Computed values

Task: estimate the r2SCAN meta-GGA result for the silver fluoride Ag3F (Pmm2).
Answer: 400–700 nm absorption cross section per volume of a sphere in water in the small-particle limit 46 μm²/μm³ and 700–1350 nm absorption cross section per volume of a sphere in water in the small-particle limit 1.9 μm²/μm³